Calculated properties

The etch step (*Si)2GeF2 + HF(g) → (*Si)GeF3 + *SiH (HF breaking the Ge-Si back bond; once the site has reacted with 1 F2; Ge in place of the reacting Si atom) on (2×1)-reconstructed Si(100) carrying one F on every dimer atom (surface unit cell of 1.18 nm²) was studied in transition-state theory on RPBE//r2SCAN+rVV10 (remark: r2SCAN+rVV10 missed its lab check on barriers), where its log10 of the rate of crossing the barrier in s⁻¹ (from the gas at 1 Torr, per free site, 25 °C) equals -25.3, its log10 of the rate of crossing the barrier in s⁻¹ (from the gas at 1 Torr, per free site, 250 °C) equals -13.2 and its log10 of the rate of crossing the barrier in s⁻¹ (from the gas at 1 Torr, per free site, 600 °C) equals -6.7.
The reaction O-SiHMe2* + H2O → O-SiMe2(OH)* + H2 (co-reactant's ligand exchange; following O-H* + SiH2Me2 → O-SiHMe2* + H2; the grafted Si is bonded to one O of the surface) on a-SiO2 surface, OH coverage 4.1 nm⁻² (surface cell area 1.45 nm²) was studied in transition-state theory on ωB97M-V//r2SCAN+rVV10 with a CCSD(T) cluster correction (remark: r2SCAN+rVV10 missed its lab check on barriers; one patch of a glass that a learned potential made), where its log10 of the rate of crossing the barrier in s⁻¹ (from the gas at 1 Torr, per free site, 100 °C) equals -13.0, its log10 of the rate of crossing the barrier in s⁻¹ (from the gas at 1 Torr, per free site, 200 °C) equals -10.2, its log10 of the rate of crossing the barrier in s⁻¹ (from the gas at 1 Torr, per free site, 300 °C) equals -8.3, its log10 of the rate of crossing the barrier in s⁻¹ (from the gas at 1 Torr, per free site, 400 °C) equals -7.0, its log10 of the rate constant of crossing the barrier in s⁻¹ (from the adsorbed state, 100 °C) equals -8.6 and its log10 of the rate constant of crossing the barrier in s⁻¹ (from the adsorbed state, 200 °C) equals -4.6.
Within transition-state theory on rev-vdW-DF2//r2SCAN+rVV10, the reaction AsH3(g) → AsH2* + H* (dissociative adsorption) at the two atoms of one dimer (bare Si and bare Si) on clean Si0.5Ge0.5(001) 2x1 (surface cell area 2.46 nm²) (remark: r2SCAN+rVV10 missed its lab check on barriers; one random arrangement of the alloy) is found to have a log10 of the rate of crossing the barrier in s⁻¹ (from the gas at 1 Torr, per free site, 400 °C) of 3.4, a log10 of the rate of crossing the barrier in s⁻¹ (from the gas at 1 Torr, per free site, 600 °C) of 3.2, a log10 of the rate of crossing the barrier in s⁻¹ (from the gas at 1 Torr, per free site, 800 °C) of 3.2, a log10 of the rate of crossing the barrier in s⁻¹ (from the gas at 1 Torr, per free site, 1000 °C) of 3.1, a log10 of the rate constant of crossing the barrier in s⁻¹ (from the adsorbed state, 400 °C) of 7.7 and a log10 of the rate constant of crossing the barrier in s⁻¹ (from the adsorbed state, 600 °C) of 8.8.
Within transition-state theory on RPBE//r2SCAN+rVV10, the etch step (*N)2(*NH)Si(NH2) + HF(g) → (*N)(*NH)SiF(NH2) + *NH (HF breaking the Si-N back bond (to *N), with a neighbouring group of the surface as the proton's relay) on β-Si3N4(0001) with 6.0 NH2 and 6.0 NH per nm² (1.50 nm² cell) (remark: r2SCAN+rVV10 missed its lab check on barriers) is found to have a log10 of the rate of crossing the barrier in s⁻¹ (from the gas at 1 Torr, per free site, 25 °C) of -26.4, a log10 of the rate of crossing the barrier in s⁻¹ (from the gas at 1 Torr, per free site, 250 °C) of -14.1, a log10 of the rate of crossing the barrier in s⁻¹ (from the gas at 1 Torr, per free site, 600 °C) of -7.5, a log10 of the rate constant of crossing the barrier in s⁻¹ (from the adsorbed state, 25 °C) of -23.1, a log10 of the rate constant of crossing the barrier in s⁻¹ (from the adsorbed state, 250 °C) of -7.9 and a log10 of the rate constant of crossing the barrier in s⁻¹ (from the adsorbed state, 600 °C) of 0.2.
The reaction H(g) + CH3* → CH2* + H2(g) (abstraction by a radical) at a surface C atom on 4H-SiC(000-1) that is otherwise covered with H (C-H at a neighbouring site, 0.98 nm² periodic surface cell) was studied in transition-state theory on r2SCAN+rVV10 (remark: this method missed its lab check on barriers), where its log10 of the rate of crossing the barrier in s⁻¹ (from the gas at 1 Torr, per free site, 1100 °C) equals 5.4.
Within transition-state theory on HSE06-D3(BJ)//r2SCAN+rVV10 with a ωB97M-V cluster correction, the etch step (*Ge)(*GeH)2GeH + HF(g) → (*GeH)2GeHF + *GeH (HF breaking the Ge-Ge back bond) on Ge(110), with one H on each top Ge atom (1.36 nm² cell) (remark: r2SCAN+rVV10 missed its lab check on barriers) is found to have a log10 of the rate of crossing the barrier in s⁻¹ (from the gas at 1 Torr, per free site, 25 °C) of -27.5, a log10 of the rate of crossing the barrier in s⁻¹ (from the gas at 1 Torr, per free site, 250 °C) of -14.3 and a log10 of the rate of crossing the barrier in s⁻¹ (from the gas at 1 Torr, per free site, 600 °C) of -7.2.